When rhombohedral Ba9HfSn8O27 (R-3) is calculated with r2SCAN, the enthalpy of formation is -2.60 eV per atom.

We ran HSE06 on trigonal Sr2Hg2PbBi (P3m1) and found that its enthalpy of formation is -0.56 eV per atom.

We ran rev-vdW-DF2 on trigonal MgGaBi3Te (P-3m1) and found that its enthalpy of formation is -0.19 eV per atom.

We ran r2SCAN on hexagonal Y(CO3)F (P-6m2) and found that its enthalpy of formation is -2.84 eV per atom.